{"formula": "bare MgO(100)", "case": "surface Mg atom (bonded to 5 O; 2.2 Å below the adsorbate-free surface's top heavy atom) beside intact adsorbed SiHCl3, coverage 0.71 per nm²", "xc": "HSE06 ΔSCF on r2SCAN+rVV10 geometries", "remark": "its lab check passed, but had no case like this; a bond of the surface opens", "magnesium 2p3/2 core-electron binding energy shift (ΔCEBE) from the same level in the substrate [eV]": 0.48}